Simulation summary

orthorhombic Sr3Pd3Cu2 (space group Cmcm)
functional: DFT-r2SCAN
imaginary part of the dielectric constant due to interband transitions at 3 eV: 9.0
imaginary part of the dielectric constant due to interband transitions at 5 eV: 4.0

Zr3NiAu2Zn3 (space group P-62m)
functional: DFT-r2SCAN
atomic volume: 17.3 Å³/atom